First-principles data

| Crystal | Space group | System | Theory | Remark | Result |
|---|---|---|---|---|---|
| Ga2ScLa | Fm-3m, #225 | - | LDA | doubtful: it includes the strain energy of another functional's geometry | formation energy -0.5 eV/atom |
| BaSi2 | - | (010) thin film, ~8 Å thick | SCAN+rVV10 | - | EA 3.5 eV |
| Zr8C3N2 | C2/m, #12 | neutral O interstitial, 26-atom cell, μi = μi(pure element) | MACE-MPA-0 (machine-learned potential) | - | E_form -5.5 eV |
| MgCaP | I4/mmm, #139 | (1 0 0) surface, slab thickness = 8.2 Å | r²SCAN | - | nearest-neighbor distance averaged over all atoms 2.736 Å; separation of the film's two opposite outermost atomic planes 6.570 Å; shortest nearest-neighbor distance 2.590 Å |
| PdTi5 | Cmmm, #65 | (1 0 0) surface, slab thickness = 6.6 Å | SG4 | - | E_vac − EF 4.2 eV |
| delta-Ni2Al3 | - | substitutional Mo on the Al site (6-fold site), substituted fraction x = 1/18 | PBEsol | - | mean density of states in a window of roughly ±0.4 eV centred on EF 0.381 states/eV per atom |
| SrTe | P63/mmc, #194 | (10-10) surface, slab thickness = 8.0 Å | HSE06 | - | ionisation energy 5.7 eV |
| TaW6Al | P4/mmm | - | r²SCAN+D3(BJ)-ATM | - | mean density of states in a window of roughly ±0.4 eV centred on EF 0.659 states/eV per atom |
| LaHfNbN3 | P21/m | neutral La vacancy, 24-atom cell | PBEsol | - | mean density of states in a window of roughly ±0.4 eV centred on EF 0.385 states/eV per atom |
| delafossite AgInO2 | R-3m | Bi substituting for Ag, 1 in 7 | HSE12 | doubtful: differences from other cells or methods may come from unequal k-meshes, smearings or other settings | maximum site-projected spin moment 0.302 Bohr magnetons |
| ordered MgTe0.5S0.5 | Cm, #8 | - | LAK | - | calculated electronic band gap 2.6 eV |
| Sn3InAg2Zr2 | Fmmm, #69 | - | PET-OMat-S (machine-learned potential) | - | transverse sound velocity vt of the polycrystalline aggregate 1.818 km s⁻¹; elastic-constant Debye temperature TD 218.4 K |
| AuVTi2 | P4/mmm, #123 | substitutional Pt on the Au site, substituted fraction x = 1/8 | SevenNet-0 (machine-learned potential) | - | substitution energy -0.9 eV |
| Ti4BN2 | Cmcm, #63 | neutral B vacancy defect, 42-atom cell, μi = μi(pure element) | PET-MAD-S 1.6 (machine-learned potential) | - | E_form 2.0 eV |
| Tl3NaBr4 | Cmmm, #65 | neutral Tl vacancy defect (site 1 of 2), 32-atom cell, μi = μi(pure element) | r²SCAN | - | E_form 1.9 eV |
| Au2Zn3 | Fdd2 | (100) surface, 4.6 Å film | MACE-MPA-0 (machine-learned potential) | - | surface energy 0.5 J m⁻² |
| IrNiCuAl | F-43m | - | r²SCAN | - | unit-cell edge length a 5.824 Å; density ρ 11.48 g/cm3; nearest-neighbor distance averaged over all atoms 2.522 Å; shortest nearest-neighbor distance 2.522 Å |
| KCs2I3 | P-3m1, #164 | (11-20) surface, slab thickness = 5.2 Å | PET-OMat-S (machine-learned potential) | - | surface energy 0.1 J m⁻² |
| AgLuTe2 | P-421m, #113 | (0 0 1) surface, slab thickness = 9.2 Å | HSE06 | - | ionisation energy 5.8 eV |
| Hf4Cr3C2N5 | R3m | - | LDA | - | mean density of states in a window of roughly ±0.4 eV centred on EF 0.428 states/eV per atom; electron spin polarization in an energy window around EF 27.18 %; maximum site-projected spin moment 2.009 Bohr magnetons |
| AlHf3C | Cmcm, #63 | - | HSE06 | - | calculated electronic band gap 0.0 eV |
| NiCu2Al2 | - | (0001) film, about 10 Å thick (on the ordered crystal's own axes), with Mn for the outermost Al | r²SCAN | - | magnetization M 1.8 μB per atom |
| Al4Co2TaTi | P4mm, #99 | neutral Ti-on-Ta antisite defect, 32 atoms/cell | r²SCAN+rVV10 | - | mean density of states in a window of roughly ±0.4 eV centred on EF 0.624 states/eV per atom |
| AgZr2Hf | P4/mmm, #123 | (1 1 0) surface, slab thickness = 11.1 Å | HSE06 | - | calculated electronic band gap 0.0 eV |